DFT results

At the SOGGA level, CdNa2GeSe3Te [Cm, no. 8] shows an electron effective mass m* of 0.15 mₑ.

At the r2SCAN+rVV10 level, TiHfSSe3 [Pm, no. 6] shows an E_form of -1.49 eV atom⁻¹.

At the DFT (PBEsol) level, TaLaBa2O6 [P21/c, no. 14] (+4.5% shear, axes [001] and [010]) shows an electron effective mass m* of 0.83 mₑ.

According to r2SCAN+rVV10, MoMn2S4Se2 [P3m1, no. 156] has a net magnetic moment μ of 0.67 μB/atom.

At the DFT (PBEsol) level, Na2TlCl5 [I4mm] shows a lowest q = 0 optical phonon frequency ν_opt (minus sign if imaginary) of -34.80 cm-1, a photon energy at which the absorption coefficient reaches 10 μm⁻¹ of 2.959 eV, an optical reflectance for 589 nm light of 8.281 %, an optical constant n at 589 nm of 1.808, an extinction coefficient k at 589 nm of 0.000 and an optical constant n at 193 nm of 1.765.

According to PET-OMat-S (machine-learned potential), Ni7Fe3 [C2/m, no. 12] ((001) biaxial strain, ε = +4.5%) has an atomic volume of 11.7 Å3/atom.

At the DFT (PBEsol) level, Pd4NiCo [Amm2, no. 38] shows an atomic volume of 13.4 Å3/atom.

At the r2SCAN meta-GGA level, In5CuS4Se4 [P-42m, no. 111] shows a lowest q = 0 optical phonon frequency ν_opt (minus sign if imaginary) of 43.68 cm-1.